Calculated properties

* I3ClF12 (Cm): rev-vdW-DF2 atomic volume 16.7 Å³/atom